DFT results

Q: What does DD-PBE0 on HSE06 geometries give for the complex formed by Mg incorporated on the Hf sublattice and Ta incorporated on the Hf sublattice (Mg_Hf–Ta_Hf) in hafnium oxide HfO2 in Pca2_1 (charge -2, spin 1/2, about C1 symmetry, nucleus: Hf with 7 O at 2.05 to 2.25 Å, 3.56 Å from the atom with the most spin) (remark: the electron may be partly the host's own)?
A: The integrated spin magnetization in the atom's Voronoi volume is 0.003 electrons.

Q: What does DD-PBE0 on HSE06 geometries give for the complex formed by Y incorporated on the Zr sublattice and Y incorporated on the Zr sublattice (Y_Zr–Y_Zr) in ordered Hf0.5Zr0.5O2 in Pc (polar orthorhombic phase, Hf and Zr in alternate (001) planes, charge -1, spin 1/2, about C1 symmetry, nucleus: Y with 8 O at 2.15 to 3.05 Å, part of the defect, 2.4 Å from the atom with the most spin) (remark: this charge is never the stable one)?
A: The integrated spin magnetization in the atom's Voronoi volume is -0.002 electrons.

Q: What does PBEsol on HSE06 geometries give for Hf on Si's site next to Mg on Si's site in alpha-quartz SiO2 in P3221 (charge -1, spin 1/2, about C1 symmetry, nucleus: Si with 4 O at 1.61 to 1.62 Å, 3.14 Å from the atom with the most spin) (remark: HSE06, which gave the structure, may spread the hole too far)?
A: The integrated spin magnetization in the atom's Voronoi volume is 0.000 electrons.

Q: What does HSE06 give for Co incorporated on the Si sublattice (Co_Si) in 3C-SiC (3C polytype, charge 0, spin 1/2, about Cs symmetry, nucleus: Si with 4 C at 1.88 to 1.90 Å, 3.08 Å from the atom with the most spin, mean of 2 alike, the higher in isotropic coupling's size of 2 such)?
A: The integrated spin magnetization in the atom's Voronoi volume is -0.001 electrons, the atomic s spin population ρ_s (PAW sphere) is 0.001 electrons, the N_p↑ − N_p↓ in the atom's PAW sphere is 0.001 electrons and the d-orbital spin population in the atom's PAW sphere is -0.003 electrons.

Task: estimate the DD-PBE0 on HSE06 geometries result for Au on Ga's site in zinc-blende GaP in F-43m (charge -1, spin 1/2, about Cs symmetry, nucleus: Ga with 4 P at 2.32 to 2.37 Å, 5.95 Å from the atom with the most spin).
Answer: integrated spin magnetization in the atom's Voronoi volume 0.010 electrons

Q: What does DD-PBE0 on HSE06 geometries give for the complex formed by Sr incorporated on the Zr sublattice and Ta incorporated on the Zr sublattice (Sr_Zr–Ta_Zr) in monoclinic ZrO2 in P2_1/c (charge 0, spin 1/2, about C1 symmetry, nucleus: Sr with 7 O at 2.33 to 2.47 Å, part of the defect, 2.38 Å from the atom with the most spin) (remark: this charge is never the stable one)?
A: The integrated spin magnetization in the atom's Voronoi volume is 0.017 electrons.

Q: What does r2SCAN on HSE06 geometries give for the complex formed by Pt on a lattice site and S on a lattice site (Pt_Si–S_Si) in Si (charge -1, spin 1/2, about Cs symmetry, nucleus: Si with 3 Si at 2.34 to 2.52 Å, 1 S at 2.66 Å and 1 Pt at 2.79 Å, 2.79 Å from the atom with the most spin) (remark: this charge is never the stable one)?
A: The integrated spin magnetization in the atom's Voronoi volume is 0.006 electrons.

Q: What does PBEsol on HSE06 geometries give for the complex formed by Fe incorporated on the Ga sublattice and S incorporated on the O sublattice (Fe_Ga–S_O) in monoclinic Ga2O3 (charge +2, spin 5/2, on the O site with 3 Ga at a mean 1.91 Å and the Ga site with 6 O at a mean 2.00 Å, about C1 symmetry, nucleus: Fe with 5 O at 1.94 to 2.10 Å and 1 S at 2.63 Å, part of the defect and with the most spin)?
A: The integrated spin magnetization in the atom's Voronoi volume is 3.960 electrons.

Q: What does PBEsol on HSE06 geometries give for Co incorporated on the Al sublattice (Co_Al) in aluminum nitride AlN (charge 0, spin 2, about Cs symmetry, nucleus: Co with 4 N at 1.93 to 1.96 Å, part of the defect and with the most spin) (remark: not a gapped ground state in this method)?
A: The integrated spin magnetization in the atom's Voronoi volume is 2.737 electrons.